Calculated properties

1. orthorhombic BaGa2Sb2 in Pnma, Co interstitial (Co(i)): r2SCAN+rVV10, against HSE06's band edges donor ionization energy ΔE_D from the conduction band edge 0.13 eV, depth of the defect's deepest level from the nearer band edge 0.13 eV
2. cubic Hf3Ni3Sb4 in I-43d: a learned potential, on slabs that it relaxed and DFT didn't mean surface energy γ of the equilibrium morphology (slabs relaxed by ML force field, not by DFT) 1.68 J m-2, surface area share of the dominant form in the equilibrium morphology (slabs relaxed by ML potential, not DFT) 31 %, flatness of the Wulff polyhedron based on surface slabs relaxed only with a machine-learned force field 1, Wulff shape elongation (MLIP-relaxed slabs, no DFT relaxation) 1, ECS sphericity from MLFF-relaxed slabs without DFT relaxation 0.99
3. cubic Mn2VGe in Fm-3m, (110) facet: RPBE (remark: relaxed again to a volume 11% smaller than its try's) RPBE ΔE_ads(*H) -0.78 eV, CO adsorption energy (RPBE) -1.72 eV, ΔE(*H) − ΔE(*CO) (GGA-RPBE) 0.94 eV
4. tetragonal CO2 (carbon dioxide) in P42/mnm: r2SCAN+rVV10 magnetic moment per atom 0.00 μ_B/atom